HfMnCoPt (No. 47) / GGA-PBEsol / ρ<sub>calc</sub>: 14.20 g/cm3 / mean NN distance: 2.661 Å / lattice parameter along the a axis: 3.654 Å / unit cell dimension b: 3.870 Å / unit-cell parameter c: 4.032 Å / average of the 12 shortest interatomic distances from the Hf site: 2.725 Å
Hf<sub>3</sub>NiC (No. 63) / r2SCAN meta-GGA / ρ<sub>calc</sub>: 12.56 g/cm3 / mean NN distance: 2.348 Å / lattice parameter along the a axis: 3.282 Å / unit cell dimension b: 11.13 Å / unit-cell parameter c: 8.774 Å / average of the 6 shortest interatomic distances from the C site: 2.285 Å
ordered In<sub>0.6</sub>Al<sub>0.4</sub>Sb (No. 12) / r2SCAN meta-GGA / ρ<sub>calc</sub>: 6.351 g/cm3 / mean NN distance: 2.911 Å / lattice parameter along the a axis: 13.92 Å / unit cell dimension b: 4.183 Å / unit-cell parameter c: 10.45 Å / conventional-cell β: 120.0 °
Hf<sub>4</sub>MoN<sub>4</sub> (No. 87) / r2SCAN meta-GGA / ρ<sub>calc</sub>: 12.96 g/cm3 / mean NN distance: 2.203 Å / lattice parameter along the a axis: 7.005 Å / unit-cell parameter c: 4.521 Å / average of the 4 shortest interatomic distances from the Mo site: 2.255 Å